Computed values

According to vdW-DF3-opt2, Ag₂AuTlTiS₄ in #111 has a frequency of the highest optical mode at Γ in the computed cell of 384.2 cm⁻¹.

According to PBEsol, Ba2CaSeO6 in Fm-3m has a frequency of the highest optical mode at Γ in the computed cell of 705.0 cm⁻¹ and a mixing enthalpy with respect to R-3 Ba₃SeO₆ and R-3 Ca₃SeO₆ of -102.8 meV per atom.

At the PBEsol level, Cd₆Te₄SSe in #8 shows a frequency of the highest optical mode at Γ in the computed cell of 260.6 cm⁻¹ and a mixing enthalpy with respect to P31m Cd₆S₅Se and P31m Cd₆Te₅Se of 5.424 meV per atom.

At the PET-MAD-S 1.6+D3(BJ) (machine-learned potential) level, FrCsKLaI₆ in #216 shows a frequency of the highest optical mode at Γ in the computed cell of 154.0 cm⁻¹.

At the PBEsol level, SiGe in Imm2 shows a frequency of the highest optical mode at Γ in the computed cell of 465.4 cm⁻¹.

According to MACE-MPA-0 (machine-learned potential), CrAu₅ in #65 (-2.25% biaxial strain in the (001) plane) has a frequency of the highest optical mode at Γ in the computed cell of 177.9 cm⁻¹, a strain energy per atom of 6.197 meV per atom and an average in-plane normal stress (+ tensile, − compressive) of -2.627 GPa.

According to LDA, ordered Sn₀.₁₂₅Si₀.₃₇₅Ge₀.₅ in #215 has a frequency of the highest optical mode at Γ in the computed cell of 388.0 cm⁻¹ and a mixing enthalpy with respect to F-43m SiGe and F-43m SnGe of 35.30 meV per atom.

According to PBEsol, RbIn2IBr2 in I4/mmm has a frequency of the highest optical mode at Γ in the computed cell of 122.7 cm⁻¹.

According to MACE-MPA-0 (machine-learned potential), WCuAl in #129 has a frequency of the highest optical mode at Γ in the computed cell of 261.5 cm⁻¹.

According to r2SCAN, Ca3Al2GaSi2NbO14 in C2 has a frequency of the highest optical mode at Γ in the computed cell of 998.4 cm⁻¹ and a mixing enthalpy with respect to P321 Ca₃Al₃Si₂NbO₁₄ and P321 Ca₃Ga₃Si₂NbO₁₄ of 0.377 meV per atom.

According to PBEsol, ordered Cd₀.₇₅Hg₀.₂₅Te in #215 has a frequency of the highest optical mode at Γ in the computed cell of 147.4 cm⁻¹ and a mixing enthalpy with respect to F-43m CdTe and F-43m HgTe of 3.382 meV per atom.

At the HSE06 level, MnZn₃Te₄ in #111 (+1.6% biaxial strain in the (110) plane) shows a frequency of the highest optical mode at Γ in the computed cell of 205.4 cm⁻¹, a maximum site-projected spin moment of 4.620 Bohr magnetons, a strain energy per atom of 3.960 meV per atom and an average in-plane normal stress (+ tensile, − compressive) of 1.311 GPa.

According to PBEsol, Cd₇S₄Te₃ in #44 has a frequency of the highest optical mode at Γ in the computed cell of 281.5 cm⁻¹.

At the r2SCAN level, ordered Na₀.₅Li₁.₅BeTe₁.₅S₀.₅ in #8 shows a frequency of the highest optical mode at Γ in the computed cell of 545.3 cm⁻¹.

At the PET-OMat-S (machine-learned potential) level, MgNi2As2 in Fmmm shows a frequency of the highest optical mode at Γ in the computed cell of 277.6 cm⁻¹.

At the r2SCAN level, caesium calcium bromide (CsCaBr₃) in #127 shows a frequency of the highest optical mode at Γ in the computed cell of 207.4 cm⁻¹.

At the CHGNet 0.3.0 (machine-learned potential) level, BaSrCa4La2Ni2 in I4/mmm shows a frequency of the highest optical mode at Γ in the computed cell of 163.3 cm⁻¹ and a mixing enthalpy with respect to P4/mmm SrCa₂LaNi and P4/mmm BaCa₂LaNi of 0.351 meV per atom.

At the r2SCAN level, Cu2CoCrO4 in C2/m (+1.2% biaxial strain in the (001) plane) (remark: doubtful: the run may have ended in a false, metastable or unconverged electronic or spin state) shows a frequency of the highest optical mode at Γ in the computed cell of 727.4 cm⁻¹, a maximum site-projected spin moment of 2.536 Bohr magnetons, a strain energy per atom of 88.77 meV per atom and an average in-plane normal stress (+ tensile, − compressive) of -3.078 GPa.

At the PET-MAD-S 1.6 (machine-learned potential) level, Ra₂SeF₂ in #139 shows a frequency of the highest optical mode at Γ in the computed cell of 243.0 cm⁻¹.

At the HSE06 level, ordered Al₀.₅In₀.₅O in #107 shows a frequency of the highest optical mode at Γ in the computed cell of 712.4 cm⁻¹ and a mixing enthalpy with respect to I4/mmm InO and I4/mmm AlO of -24.18 meV per atom.

According to r2SCAN, zirconium oxide (ZrO₂) in #137 has a frequency of the highest optical mode at Γ in the computed cell of 702.5 cm⁻¹.

According to PBEsol, ordered Mg₀.₂₅Cd₀.₂₅Zn₀.₅Te₀.₇₅Se₀.₂₅ in #8 has a frequency of the highest optical mode at Γ in the computed cell of 281.7 cm⁻¹ and a mixing enthalpy with respect to I-42m MgCdZn₂Te₄ and I-42m MgCdZn₂Se₄ of 8.337 meV per atom.

At the SevenNet-l3i5+D3(BJ) (machine-learned potential) level, Ca₄MgTe₂S₃ in #44 shows a frequency of the highest optical mode at Γ in the computed cell of 297.9 cm⁻¹.

At the MACE-MPA-0 (machine-learned potential) level, ordered BaSe₀.₅S₀.₅ in #123 shows a frequency of the highest optical mode at Γ in the computed cell of 169.3 cm⁻¹.

At the PET-MAD-S 1.6 (machine-learned potential) level, SnPbS₂ in #164 shows a frequency of the highest optical mode at Γ in the computed cell of 219.2 cm⁻¹.

At the MACE-MPA-0 (machine-learned potential) level, Y₂AsO₂ in #139 shows a frequency of the highest optical mode at Γ in the computed cell of 597.7 cm⁻¹.

According to PBEsol, Ba2ZrTiO6 in Fm-3m has a frequency of the highest optical mode at Γ in the computed cell of 778.9 cm⁻¹.

At the r2SCAN+D3(BJ) level, Y4SeS3Cl4 in Fmm2 shows a frequency of the highest optical mode at Γ in the computed cell of 327.2 cm⁻¹ and a mixing enthalpy with respect to Pmmn YSCl and Pmmn YSeCl of 3.458 meV per atom.

At the PBEsol level, calcium titanium oxide (CaTiO₃) in #161 shows a frequency of the highest optical mode at Γ in the computed cell of 814.3 cm⁻¹.

According to HSE06, ordered Si₁.₅Ge₀.₅C₃ in #8 has a frequency of the highest optical mode at Γ in the computed cell of 997.9 cm⁻¹.

At the MACE-MPA-0 (machine-learned potential) level, Pd2Ni2GeSi in P4mm shows a frequency of the highest optical mode at Γ in the computed cell of 398.5 cm⁻¹.

According to PBEsol, ordered Al₀.₇₅In₀.₂₅Sb in #215 has a frequency of the highest optical mode at Γ in the computed cell of 319.4 cm⁻¹ and a mixing enthalpy with respect to F-43m InSb and F-43m AlSb of 5.990 meV per atom.